{"compound": "SiC", "space_group": "C2/m", "method": "HSE06", "calculated VBM–CBM gap [eV]": 1.02, "lab value": "SiC (α, P63mc): band gap 3.03 eV (0 K, indirect)"}
{"compound": "Au₂InO₄", "space_group": "I4₁/a", "system": "using the Cu₂InO₄ cell parameters", "method": "PBEsol", "min. optical phonon freq. at Γ (imag. as negative) [1/cm]": 104.2}
{"compound": "LiIn₃Sb₂Te₂", "space_group": "P4̄m2", "method": "r2SCAN+SOC", "cell volume per atom [A^3/atom]": 34.3}
{"compound": "Mg₃BN₃", "space_group": "P4/mmm", "system": "-2.4% [110] uniaxial strain", "method": "r2SCAN", "unit-cell parameter a [angstrom]": 3.060, "c lattice constant [angstrom]": 7.867, "ρ [g/cm3]": 2.836, "average nearest-neighbour interatomic distance [angstrom]": 1.743, "shortest N–neighbor distance in the first coordination shell [angstrom]": 1.340, "longest center-to-vertex distance in the N coordination polyhedron [angstrom]": 2.204, "lab value": "Mg3BN3 (hexagonal, Mg3BN3(I), low-pressure phase, P63/mmc): density 2.4 g/cm³ (calculated from lattice parameters)"}